Task: estimate the HSE06+rVV10 on r2SCAN+rVV10 geometries result for GaSe monolayer, free-standing, with one top-side Se point vacancy and one Sr atom (remark: the same calculation in r2SCAN+rVV10 missed its lab check).
Answer: E_bind at the most favourable binding site, free-atom reference, positive when bound 2.95 eV, energy of the transition state for crossing the sheet, with the free atom as zero -1.42 eV, ΔE_min (ref. adatom on pristine sheet) -1.40 eV and relative energy of the pass-through transition state (zero: adatom on pristine sheet) 0.13 eV

Task: estimate the binary-encounter-Bethe (BEB) theory on G0W0 levels//ωB97X-D3(BJ) result for gaseous FeMe (name: methyliron) (remark: not checked against measurements).
Answer: total ionization cross section at an incident electron energy of 50 eV 7.71 Å², total ionization cross section at an incident electron energy of 70 eV 8.14 Å², total ionization cross section at an incident electron energy of 100 eV 8.08 Å², total ionization cross section at an incident electron energy of 200 eV 6.82 Å², total ionization cross section at an incident electron energy of 500 eV 4.32 Å² and total ionization cross section at an incident electron energy of 1000 eV 2.72 Å²

Task: estimate the LC-ωPBE-D3(BJ)/SMD//B3LYP-D4 result for SiGe oxide etching by HF2⁻(aq) (cluster Ge(OH)F2-OSiH3, Ge-O bond broken) (3 extra explicit H2O, [etchant] = 1 M, associative pathway) (remark: this method missed its lab check; in ωB97M-V/SMD it lies below a neighboring minimum, so is no barrier from that side).
Answer: relative Gibbs energy of TS1 (Ge-F bond forming and H transfer, 25 °C, separated reactants taken as zero) 23.8 kJ/mol and Gibbs free energy change at 25 °C from the isolated reactants to the third transition state (transfer of hydrogen) -35.0 kJ/mol

Q: What does r2SCAN give for an O atom (bonded to 2 In and 1 Ga; 3.40 Å from the defect) at interstitial H (charge +1; as a hydroxyl; nearest metals In at 2.7 Å, In at 2.7 Å, In at 2.8 Å, Ga at 3.0 Å and Ga at 3.4 Å) in amorphous In-Ga oxide (In:Ga = 1:1) (remark: such values missed their lab check; a learned potential made the glass)?
A: The oxygen-17 quadrupolar coupling C_Q is 5.63 MHz and the electric field gradient asymmetry parameter is 0.68.

Task: estimate the r2SCAN result for the aluminum–lithium complex (Al(Ga)–Li(i)) in monoclinic gallia (charge state +1, at the Ga site coordinated by 6 O at 1.94–2.07 Å) (remark: such values missed their lab check).
Answer: initial-state O 1s core-level binding energy shift relative to the pristine crystal for an atom 1.0 Å from the defect center 0.45 eV, initial-state O 1s core-level binding energy shift relative to the pristine crystal for an atom 2.0 Å from the defect center 0.25 eV, initial-state O 1s core-level binding energy shift relative to the pristine crystal for an atom 2.3 Å from the defect center 0.14 eV, initial-state O 1s core-level binding energy shift relative to the pristine crystal for an atom 2.5 Å from the defect center 0.52 eV, initial-state O 1s core-level binding energy shift relative to the pristine crystal for an atom 2.6 Å from the defect center 0.29 eV and initial-state O 1s core-level binding energy shift relative to the pristine crystal for an atom 2.9 Å from the defect center 0.11 eV

Task: estimate the PBEsol on r2SCAN+rVV10 geometries result for an isolated slab with 6 metal-atom layers built from bulk P21/c ZrO2 in the (111) orientation (clean, 1 Ti-for-Zr substitution per surface cell of 49 Å², dopants in the second cation layer) (remark: the same calculation in r2SCAN+rVV10 missed its lab check).
Answer: E_seg (vs. middle of the film, negative = favorable) -0.143 eV per Ti

Task: estimate the r2SCAN+rVV10 result for the band of the bend of OH bonded to Si (mixed with the Si-O stretch of OH bonded to Si; the lower in wavenumber of 2 such; one mode per cell) at the reacting site after the step O-H* + HfCl4 → O-HfCl3* + HCl on β-Si3N4(0001) (OH: 6.0 nm⁻², NH: 6.0 nm⁻²) (lateral cell size 1.5 nm²) (remark: the product may have lower forms).
Answer: contribution of the assigned motion to the band 48 %

Q: What does r2SCAN+rVV10 give for a short-circuited capacitor of monoclinic P21/c HfO2 (001) between O-terminated RuO2(100) electrodes (8 cation planes thick, clamped to the polar phase's lattice, twofold axis a along the polar phase's long axis, rutile RuO2 strained to fit the film, single domain, at the wider of its two interfaces) (remark: not checked against measurements; an electrode reconstructed; an interface reacted; the film reconstructed here)?
A: The vertical distance between the outermost film cations and the electrode's surface plane is 1.81 Å, the interface-plane rumpling on the electrode side is 0.63 Å, the Q_Bader/A of the electrode's nearer half is -1.32 e/nm², the average Bader charge of the film's outermost O atoms is -1.15 e and the maximum O–cation rumpling at the film's termination (positive for O outward) is 1.24 Å.

Task: estimate the HSE06 result for a substitutional tungsten impurity at the aluminum site in ordered In0.25Al0.75As (space group P-43m) (ordered alloy).
Answer: zero-phonon line for hole capture in charge state 0 1.14 eV, Franck-Condon shift dFC for capture of a hole by a center of charge 0 0.18 eV, ⟨ħω⟩ (h⁺ capture, initial q = 0) 30 meV, lower bound to the Huang-Rhys S factor for hole capture at a centre in charge state 0 5.9, classical NMP hole-capture barrier (initial charge state 0) 1.34 eV and luminescence peak if a centre of charge 0 captures a hole radiatively 0.97 eV

Q: What does PBEsol ΔSCF on r2SCAN geometries give for the silicon–hydrogen complex (Si(B)–H(i)) in cubic boron monoarsenide (space group F-43m) (charge 0, atom: Si with 1 H at 1.52 Å and 4 As at 2.27 to 2.43 Å, part of the defect) (remark: such values missed their lab check; one k-point can split like atoms by about 0.3 eV; the frozen core may make Si's shifts 10 to 20% too large)?
A: The ΔEB(Si 2p) relative to Si_B (q = +1) is -1.00 eV.

Task: estimate the r2SCAN result for stannic oxide (space group P42/mnm) (rutile-type structure, shear on (110) along [001], other stresses relaxed).
Answer: relative volume change at 1.4% shear strain 0.0 %, relative volume change at 3.5% shear strain 0.0 %, relative volume change at 7% shear strain 0.2 %, relative volume change at 10.5% shear strain 0.4 %, relative volume change at 14% shear strain 0.6 % and relative volume change at 17.5% shear strain 1.0 %

Task: estimate the r2SCAN+rVV10 result for the reaction Si-O + H2 → Si-H + H-O of one molecule with one Si-O bond in amorphous SiOₓ with x = 1.5 (modelled as Si44O66) (at one 1.6 Å bond picked as typical, with the attacked Si bonded to 4 O, and the leaving O to 2 Si at an angle of 156° to the bond) (remark: the glass is a bond-switching model).
Answer: zero-point energy correction to the pre-reaction complex energy (relative to the free gas and the empty glass) 0.12 eV